Computed values

According to HSE06, In6SbAs2P3(10-10) in P31m, #157 (6.5 Å film) has a calculated smallest direct gap of 1.913 eV.

At the MACE-MPA-0 (machine-learned potential) level, a neutral Si vacancy (site 7 of 11) in Ge3Si11 in R3m (42-atom cell, Ge-rich) shows a defect formation energy of 2.03 eV.